Compound	Symmetry	Case	Functional	Remark	Result	experimental value
Co₂Ti₅	C2/c	ε_[010] = -1%, uniaxial	HSE12s	doubtful: the average over energy may be far from the value at the Fermi level itself, and can even change the other way	DOS within ~0.4 eV of EF 0.482 states/eV per atom	-
MnN	I4/mmm	+2% biaxial strain in the (001) plane	PBEsol+SOC	-	DOS within ~0.4 eV of EF 0.496 states/eV per atom; largest on-site spin moment 2.981 μ_B; maximum absolute site-resolved orbital moment m_orb 0.003 μ_B	unstrained MnN (θ, tetragonally distorted rocksalt, I4/mmm): ordered moment 3.3 μB (for Mn, 298 K, neutron powder diffraction)